First-principles data

Compound & Symmetry & Case & Functional & Result \\
\hline
Ag$_{3}$SbO$_{4}$ & #91 & gap: HSE06, wavelength: 589, thickness: 500 & r2SCAN & calculated E$_{P}$ at the smallest direct gap 0.00 eV \\
Hg2CdTeSe2 & I-4m2 & - & r2SCAN+rVV10 & shear modulus 13 GPa; Young modulus 35 GPa \\
B20 TcSi & - & (111) surface & r2SCAN & surface energy 2.5 J/m2 \\
Pd2SbPo & P-6m2 & - & r2SCAN+rVV10 & width of the hyperbolic energy window 0.00 eV; C* value in CIELAB colour space 3; CIE L* 86; CIELAB red–green component 3; b* value 2; lowest principal plasma energy 6.03 eV \\